DFT results

[LAK on r²SCAN geometries] amorphous gallium zinc oxide with an atomic Ga:Zn ratio of 1:1, Ga atom (bonded to 4 O; 3.66 Å from the defect) at an O vacancy holding one H (charge +1; as H on metal; the missing O was bonded to 1 Ga and 3 Zn; nearest metals Zn at 1.7 Å, Zn at 1.8 Å, Zn at 2.6 Å, Ga at 3.2 Å and Ga at 3.2 Å) (remark: such values missed their lab check; a learned potential made the glass; includes a lasting rearrangement of the glass): C_Q (e²qQ/h) of ⁷¹Ga = 15.2 MHz
[LAK on r²SCAN geometries] amorphous InGaZnO4 quenched at 3 K/ps, Ga atom (bonded to 5 O; to 4 O without the defect; 2.37 Å from the defect) at interstitial H (charge -1; as a hydroxyl; nearest metals Ga at 2.4 Å, In at 2.6 Å, Ga at 2.7 Å, Ga at 2.9 Å and Zn at 3.1 Å) (remark: such values missed their lab check; a learned potential made the glass; metals trap two of the electrons, and in HSE06 such forms are almost never as stable as charge +1): C_Q (e²qQ/h) of ⁷¹Ga = -18.8 MHz
[HSE06 on r²SCAN geometries] amorphous InGaZnO_x (In/Ga/Zn molar ratio 4/2/3), Ga atom (bonded to 4 O; 3.29 Å from the defect) at an O vacancy holding one H (charge -1; as H on metal; the missing O was bonded to 2 In and 2 Ga; nearest metals In at 1.5 Å, Zn at 1.7 Å, In at 2.3 Å, Ga at 2.8 Å and Ga at 3.7 Å) (remark: such values missed their lab check; a learned potential made the glass; metals trap two of the electrons, and in HSE06 such forms are almost never as stable as charge +1): C_Q (e²qQ/h) of ⁷¹Ga = -6.0 MHz
[HSE06 on r²SCAN geometries] amorphous InGaZnO_x (In/Ga/Zn molar ratio 5/1/3), Ga atom (bonded to 5 O; 2.50 Å from the defect) at an O vacancy (charge +2; the missing O was bonded to 3 In and 1 Ga; nearest metals In at 2.3 Å, In at 2.3 Å, Ga at 2.5 Å, In at 2.6 Å and In at 3.4 Å) (remark: such values missed their lab check; a learned potential made the glass): C_Q (e²qQ/h) of ⁷¹Ga = 19.2 MHz
[r2SCAN] non-crystalline Ga2O3, Ga atom (neighbours O at 1.90, 1.90, 1.92 and 1.98 Å; H at 1.67 Å; nearest metal Ga at 2.74 Å; 1.67 Å from the defect) at an O vacancy holding two H (charge 0; as two H on metals; the missing O was bonded to 4 Ga; nearest metals Ga at 1.8 Å, Ga at 2.1 Å, Ga at 2.2 Å, Ga at 2.3 Å and Ga at 3.2 Å) (remark: such values missed their lab check; a learned potential made the glass): C_Q (e²qQ/h) of ⁷¹Ga = 12.1 MHz, asymmetry parameter η of the electric field gradient tensor = 0.49
[LAK on r²SCAN geometries] amorphous InGaZnO_x (In/Ga/Zn molar ratio 1/3/2), Ga atom (bonded to 4 O; 3.86 Å from the defect) at interstitial H (charge -1; as a hydroxyl; nearest metals Ga at 2.3 Å, Zn at 2.5 Å, Ga at 2.8 Å, Zn at 2.8 Å and Ga at 2.9 Å) (remark: such values missed their lab check; a learned potential made the glass; metals trap two of the electrons, and in HSE06 such forms are almost never as stable as charge +1): C_Q (e²qQ/h) of ⁷¹Ga = 15.5 MHz
[HSE06 on r²SCAN geometries] amorphous InGaZnO_x (In/Ga/Zn molar ratio 1/4/1), Ga atom (bonded to 4 O; 3.35 Å from the defect) at interstitial H (charge -1; as H on metal; nearest metals Ga at 1.6 Å, Ga at 2.2 Å, Ga at 3.2 Å, Ga at 3.3 Å and In at 3.4 Å) (remark: such values missed their lab check; a learned potential made the glass; usually not the lowest form at this charge; includes a lasting rearrangement of the glass; the sign means little, as η is near 1): C_Q (e²qQ/h) of ⁷¹Ga = 8.1 MHz
[HSE06 on r²SCAN geometries] amorphous gallium zinc oxide with an atomic Ga:Zn ratio of 5:1, Ga atom (with a share of the trapped electrons; neighbours O at 1.88, 1.93 and 1.94 Å; nearest metal Ga at 2.47 Å; 2.36 Å from the defect) at interstitial H (charge -1; as a hydroxyl; nearest metals Ga at 2.4 Å, Ga at 2.4 Å, Zn at 2.9 Å, Ga at 2.9 Å and Ga at 3.3 Å) (remark: such values missed their lab check; a learned potential made the glass; metals trap two of the electrons, and in HSE06 such forms are almost never as stable as charge +1): C_Q (e²qQ/h) of ⁷¹Ga = -26.7 MHz, asymmetry parameter η of the electric field gradient tensor = 0.62